formula  space group  case  functional  remark  result
orthorhombic Li2AgI3  Cmc2_1  tellurium atom occupying an iodine lattice site (Te_I)  r2SCAN+rVV10, against HSE06's band edges  -  defect donor level below the conduction band edge 3.74 eV; acceptor CTL w.r.t. VBM 1.73 eV; deepest defect energy level (above the VBM or below the CBM, whichever is closer) 1.73 eV; acceptor PL peak energy 2.11 eV; classical energy barrier to non-radiative capture at the defect 2.86 eV
Li2HgBr4  Fd-3m  -  r2SCAN+rVV10  -  formation energy from the elements -1.20 eV per atom
trigonal Sn2GeO6  P321  -  r2SCAN+rVV10  -  magnetic moment per atom 0.00 μB per atom
tetragonal Zr2Nb3AlGeSi2(110)  P4_1  -  DFT (r2SCAN)  on (110), next to Nb and Zr  dissociation barrier of adsorbed CH4 (r2SCAN) 0.38 eV; dissociative adsorption barrier of gas-phase CH4 (r2SCAN) 0.09 eV; CH4 dissociation TS energy (r2SCAN) 0.09 eV
orthorhombic Co2(TeO3)F2  Pnma  -  r2SCAN+U  -  K_0 81 GPa
triclinic magnesium metavanadate  P-1  -  r2SCAN+U  -  ρ_calc 2.30 g/cm3; decomposition energy ΔE_d (compound minus competing phases) 69 meV/atom
cubic HfAuAl(331)  F-43m  -  DFT (r2SCAN)  may be polar  γ_surf 2.00 J m⁻²
monoclinic Ti2VN3  C2/m  -  revTPSS  -  calculated energy band gap 0.00 eV